* Sn₂SiS₆ [C2/c, #15]: phonons at Γ and the response to a field (r2SCAN+rVV10) static permittivity, as AMSET was given it 9.0, polar phonon's effective energy 26 meV
* ordered Ga₀.₅Al₀.₅N [Pmc2₁, #26]: r2SCAN bulk modulus 204 GPa
* PtCa₂N₂ [Immm, #71], (011) slab: r2SCAN surface energy 0.90 J/m²
* Al₂ZnSc [P4/mmm, #123]: r2SCAN with the coupling to phonons Sommerfeld coefficient γ in r2SCAN, with any correction for spin-orbit coupling 3.24 mJ/(mol K²)
* Mn₂Nb Laves phase, (101̄1) slab: r2SCAN surface energy 2.41 J/m²
* Zr₂Ba₃O₇ [I4/mmm, #139]: r2SCAN energy given off in reacting with ice 0.85 eV per molecule, mass that the first step takes up from ice 1.5 %
* Mn2Co4GaGe [R-3m]: r2SCAN mean screening shift of Co 2p3/2 -0.09 eV
* CuZr2S4 [Fd-3m]: r2SCAN root-mean-square Fermi velocity 4.56 10⁵ m/s, plasma frequency along a 3.24 eV, plasma frequency along b 3.24 eV, plasma frequency along c 3.24 eV
* ordered Hg₀.₂₅Zn₀.₇₅Se [Pmn2₁, #31], (010) slab: r2SCAN surface energy 0.29 J/m²
* ZnRh₄Si₂ [P4/mmm, #123], (101) slab: r2SCAN work function 4.46 eV
* NiSi₂ (nickel disilicide) [Fm3̄m, #225]: r2SCAN product of λ and the phonons' mean square energy in r2SCAN, with any correction for spin-orbit coupling 209 meV², logarithmic mean energy of the phonons that couple in r2SCAN, with any correction for spin-orbit coupling 20.2 meV, depairing current density without defects 0.00 MA/cm²
* AlZn₂CuTe₄ [I4̄, #82], carriers: electrons: a model fitted to full electron-phonon transport (PBEsol, on bands fitted to HSE06's, with spin-orbit coupling) (remark: not converged) best power factor with electrons, as a mean over directions, by a model fitted to full matrix elements 10 μW/(cm K²)